DFT results

* BiInTe (Pnma): r²SCAN λ (r2SCAN, electron doping of 0.1 e/atom) 1.56, logarithmic average phonon frequency ω_log at a doping of 0.1 electrons per atom in r2SCAN 4.1 meV, anisotropic T_c at a doping of 0.1 electrons per atom (r2SCAN) 6.3 K, r2SCAN superconducting transition temperature at a doping of 0.1 electrons per atom 6.1 K
* HgP2 (P-3m1): r²SCAN λ (r2SCAN, electron doping of 0.1 e/atom) 1.03, logarithmic average phonon frequency ω_log at a doping of 0.1 electrons per atom in r2SCAN 11.8 meV, anisotropic T_c at a doping of 0.1 electrons per atom (r2SCAN) 13.9 K, r2SCAN superconducting transition temperature at a doping of 0.1 electrons per atom 10.4 K
* full-Heusler Sr2AuBi: r²SCAN λ (r2SCAN, electron doping of 0.1 e/atom) 0.56, logarithmic average phonon frequency ω_log at a doping of 0.1 electrons per atom in r2SCAN 6.1 meV, anisotropic T_c at a doping of 0.1 electrons per atom (r2SCAN) 1.3 K, r2SCAN superconducting transition temperature at a doping of 0.1 electrons per atom 1.2 K
* 4H-SnSe2 (P63mc): r²SCAN λ (r2SCAN, electron doping of 0.1 e/atom) 0.71, logarithmic average phonon frequency ω_log at a doping of 0.1 electrons per atom in r2SCAN 12.1 meV, anisotropic T_c at a doping of 0.1 electrons per atom (r2SCAN) 4.8 K, r2SCAN superconducting transition temperature at a doping of 0.1 electrons per atom 4.8 K